Simulation summary

Within HSE06 on r²SCAN geometries, an In atom (bonded to 5 O at 2.05 to 2.25 Å) in amorphous In2O3 (defect-free, quenched sample 7) (remark: such values missed their lab check, which had only other elements; a learned potential made the glass; the sign means little, as η is near 1) is found to have a ¹¹⁵In nuclear quadrupole coupling constant (C_Q) of -220 MHz.

Within RPBE//rev-vdW-DF2, the reaction Cu(hfac)(vtms)(g) + 1/2 N2H4(g) → Cu(s) + Hhfac(g) + vtms(g) + 1/2 NHNH(g) (Hhfac: hexafluoroacetylacetone (enol), hfac: hexafluoroacetylacetonate, vtms: vinyltrimethylsilane, SiC5H12) (remark: this method missed its lab check, putting depositions too far uphill) is found to have an electronic reaction energy ΔEr of 0.51 eV, a ΔG at 200 °C with each gas at 1 bar of -0.46 eV, a ΔG at 300 °C with each gas at 1 bar of -0.64 eV and a ΔG at 400 °C with each gas at 1 bar of -0.81 eV.

Within harmonic transition-state theory on optB88-vdW//rev-vdW-DF2, the reaction CNH2* → CNH* + H* on Co/Si-terminated CoSi2(110) (remark: the same calculation in rev-vdW-DF2 missed its lab check on barriers) is found to have a log10 of the forward rate coefficient in s⁻¹ at 200 °C of 3.1, a log10 of the forward rate coefficient in s⁻¹ at 300 °C of 4.8, a log10 of the forward rate coefficient in s⁻¹ at 400 °C of 6.0 and a log10 kb (s⁻¹ per site, unit coverages) at 300 °C of 3.6.

C on O's site in monoclinic ZrO2 (P21/c) (on the O site with 3 Zr neighbours at a mean 2.09 Å, net spin 2 μB at charge +2 and 1 μB at charge +1, in a metastable form at charge +2) was studied in r²SCAN (remark: one charge is never the lowest (negative U); the host also self-traps holes; such barriers missed their lab check, and real ones can be far lower), where its height of the crossing point above the initial-state minimum in the configuration coordinate diagram, hole capture at q = +1 equals 0.31 eV and its hole capture barrier from Marcus theory (initial charge state +1) equals 0.32 eV.

Within ωB97M-V//r²SCAN+rVV10, the reaction H2 → H* + H* (dissociative adsorption) on bare β-Ga2O3(010) (1.37 nm² cell) (remark: r2SCAN+rVV10 missed its lab check on barriers) is found to have an Ea (relative to the adsorbed state) of 0.14 eV and a saddle-point energy relative to the separated reactants of -0.10 eV.

Within LAK on r²SCAN geometries, an In atom (bonded to 5 O; 3.84 Å from the defect) at an O vacancy holding one H (charge -1; as H on metal; the missing O was bonded to 2 In and 2 Zn; nearest metals Zn at 1.9 Å, In at 1.9 Å, Zn at 2.1 Å, In at 2.4 Å and Zn at 2.7 Å) in amorphous indium-zinc oxide (1:3 In:Zn) (remark: such values missed their lab check, which had only other elements; a learned potential made the glass; it may ionize in a larger cell; metals trap two of the electrons, and in HSE06 such forms are almost never as stable as charge +1) is found to have a ¹¹⁵In nuclear quadrupole coupling constant (C_Q) of 202 MHz.

The reaction GeH4(g) → GeH3* + H* (dissociative adsorption) at two top atoms that face each other across a trough (bare Si and bare Si) on hydrogen-passivated silicon (110) surface outside the reaction site (lateral cell area of 1.25 nm²) was studied in r²SCAN+rVV10 (remark: not checked against measurements), where its precursor-state adsorption energy before reaction (negative = bound) equals -0.10 eV and its ΔE_rxn from the separated reactants to the product equals -2.49 eV.

the tetragonal polymorph of ZrO₂ (P42/nmc) with 6.25% of its cation sites taken by Mg and 6.25% by Mo (unstressed, disorder represented by a single Zr₂₈Mg₂Mo₂O₆₄ quasirandom cell) was studied in GGA-PBEsol (remark: not checked against measurements), where its shortest pseudocubic lattice parameter equals 5.066 Å, its middle pseudocubic lattice parameter equals 5.089 Å and its longest edge of the pseudocubic cell equals 5.181 Å.

The Al knock-on in AlSb (F4̄3m, cubic) (4-fold coordinated by Sb, 144 atoms in the cell, 0 K, knock-on direction ≈3° from [1̄1̄1̄] and 68° from an outward bond vector, Sb atom 4.6 Å ahead and 2.3 Å off that line, one run with recoil energy 24.8 eV) was studied in RPBE on r²SCAN geometries (remark: not checked against measurements), where its max. PE over trajectory frames (perfect lattice taken as zero) equals 20.45 eV.

Within rev-vdW-DF2 with HSE06 band edges, In on Mg's site in MgZnO2 (Pmc21) (an ordered alloy, with the pure elements as reservoirs) (remark: not checked against measurements) is found to have an E_form (EF at midgap) of 2.27 eV and a lowest-formation-energy charge state at midgap of 1 e.

Within LAK on r²SCAN geometries, a Zn atom (bonded to 4 O; 2.46 Å from the defect) at an O vacancy holding two H (charge +2; as one H on metal and a hydroxyl; the missing O was bonded to 3 In and 1 Zn; nearest metals In at 2.1 Å, In at 2.3 Å, Zn at 2.3 Å, In at 2.6 Å and Ga at 3.3 Å) in amorphous In-Ga-Zn oxide (In:Ga:Zn = 4:1:1) (remark: such values missed their lab check; a learned potential made the glass; the sign means little, as η is near 1) is found to have a ⁶⁷Zn C_Q of 19.5 MHz.

Within PBEsol ΔSCF on r²SCAN+rVV10 geometries, a surface Co atom (bonded to 9 Co, and to C of the adsorbate; level with the adsorbate-free surface's top heavy atom; one of 2 alike) beside the adsorbed product of the step ZnEt2 → ZnEt* + Et* on bare Co(0001) (coverage 1.19 per nm²) (remark: its lab check passed, but had no case like this; its calibration, in a metal, may not carry over; the product may have lower forms; about the mean of a spin-split line) is found to have a binding energy of the Co 2p3/2 photoemission line (zero at the Fermi level, calibrated using one measured line) of 778.22 eV.

Within r²SCAN, H_i defect in amorphous In-Si oxide, cation ratio In:Si = 5:1 (model 1 (155 atoms/cell), Fermi level at EC, reservoir ½H₂) (remark: a learned potential made the glass; the activation energy is too high, to judge by measurements on In-Ga-Zn oxides) is found to have a ΔEf(min) + ΔEm(long-range) for charge state +1 of -0.12 eV.

Within r²SCAN, an O atom (bonded to 1 Ga and 3 Zn at 1.85 to 2.12 Å) in amorphous gallium-zinc oxide (1:1 Ga:Zn) (non-defective cell, melt-quench realization 7) (remark: such values missed their lab check; a learned potential made the glass) is found to have an electric quadrupole coupling constant C_Q of the O-17 nucleus of 3.03 MHz and a ηQ of 0.53.

Within TASK, S on Si's site with added H near the interface of SiO2 on Si0.75Ge0.25(001) strained to Si (3.9 Å deep in Si₀.₇₅Ge₀.₂₅, measured from interface 1) (remark: one site in one model; one charge is only metastable; the same calculation in HSE06 missed its lab check) is found to have a 0/-1 trap level above the Si₀.₇₅Ge₀.₂₅ valence band edge of 0.88 eV.

KTaO3 (Pm-3m) (cubic perovskite structure, in shear on (110) along [1-10], other stresses relaxed) was studied in GGA-PBEsol (remark: past the first instability in r2SCAN), where its shear stress (true) at 21% applied shear strain equals 29.0 GPa, its shear stress (true) at 24.5% applied shear strain equals 30.5 GPa, its shear stress (true) at 28% applied shear strain equals 31.2 GPa, its shear stress (true) at 31.5% applied shear strain equals 31.0 GPa and its shear stress (true) at 35% applied shear strain equals 30.4 GPa.

Within r²SCAN ΔSCF on r²SCAN+rVV10 geometries, an O atom (in CO; bonded to C) of the adsorbed product of the step CoCp(CO)2 → Co(C5H5)(CO)* + CO* on bare Pt(111) (coverage 0.94 per nm²) (remark: its lab check passed, but had no case like this; not fully relaxed in its magnetic state; the product may have lower forms) is found to have a binding energy of the O 1s photoemission line (zero at the Fermi level, calibrated using one measured line) of 531.03 eV.

Within r²SCAN, the tantalum-scandium pair (Ta_Hf–Sc_Hf) in ferroelectric orthorhombic HfO₂ (lowest-energy configuration for each charge state) (remark: not checked against measurements) is found to have a relaxation volume ΔV_rel of the +1 charge state, Fermi energy at the valence band edge of -2.6 Å^3 and a ΔV_rel (q = +1, EF = EC) of -0.8 Å^3.

Within LAK on r²SCAN geometries, a Zn atom (bonded to 4 O; 2.65 Å from the defect) at interstitial H (charge +1; as a hydroxyl; nearest metals Zn at 2.4 Å, In at 2.5 Å, Zn at 2.7 Å, In at 2.7 Å and Ga at 3.0 Å) in amorphous indium gallium zinc oxide with an atomic ratio of In:Ga:Zn = 2:1:3 (remark: such values missed their lab check; a learned potential made the glass; includes a lasting rearrangement of the glass) is found to have a ⁶⁷Zn C_Q of 22.7 MHz.

The nitrogen-carbon pair (N_Ge–C_Ge) in Ge (spin magnetic moments of 1 and 0 μB in charge states -2 and -3, respectively) was studied in DD-r²SCAN (remark: it has rearranged away from the named sites; one charge is never the lowest (negative U); other motions may carry the capture; depends on the cell's size; such barriers missed their lab check, and real ones can be far lower), where its hole capture barrier from Marcus theory (initial charge state -3) equals 0.70 eV.

Within B3LYP-D4/C-PCM, the TS2 structure on the Zr–O cleavage pathway of Zr(OH)₃-OZr(OH)₃ (a molecular model of ZrO₂) reacting with H₃PO₄ in water (2 further explicit waters, etchant at 1 mol/L, a path on which the metal first binds the new group; at this point: H transfer) is found to have a Zr–O distance to the leaving group of 2.013 Å and a magnitude of the imaginary wavenumber of 793 cm-1.

the CHCHCHCHC* → CHCCHCHC* + H* step on a η2-CuAl(001) slab with Al/Cu termination, Miller indices referred to axes b < c < a was studied in harmonic transition-state theory on optB88-vdW//rev-vdW-DF2 (remark: the same calculation in rev-vdW-DF2 missed its lab check on barriers), where its log10 of the forward rate coefficient in s⁻¹ at 200 °C equals 0.4, its log10 of the forward rate coefficient in s⁻¹ at 300 °C equals 2.6, its log10 of the forward rate coefficient in s⁻¹ at 400 °C equals 4.2 and its log10 kb (s⁻¹ per site, unit coverages) at 300 °C equals 3.8.

An In atom (bonded to 5 O; 3.36 Å from the defect) at an O vacancy with one H 2.8 Å away (charge -1; as H on metal; the missing O was bonded to 3 In; the metals nearest to the vacant site are In at 1.5 Å, In at 1.9 Å, In at 2.3 Å, In at 2.8 Å and In at 3.4 Å) in amorphous indium-zinc oxide (5:1 In:Zn) was studied in LAK on r²SCAN geometries (remark: such values missed their lab check, which had only other elements; a learned potential made the glass; metals trap two of the electrons, and in HSE06 such forms are almost never as stable as charge +1; the sign means little, as η is near 1), where its ¹¹⁵In nuclear quadrupole coupling constant (C_Q) equals 99 MHz.

The vacancy-hafnium pair (V_La–Hf_La) in hexagonal La₂O₃ (P3̄m1, trigonal) (charge -1, spin 1/2, about C1 symmetry, nucleus: La with 7 O at 2.32 to 2.89 Å, 2.65 Å from the atom with the most spin) was studied in HSE (remark: this charge is never the stable one; not fully relaxed; the isotropic part lacks core polarization), where its isotropic HFCC for lanthanum-139 equals -10.3 MHz and its axial component T of the ¹³⁹La A-tensor (A∥ = a_iso + 2T) equals 1.27 MHz.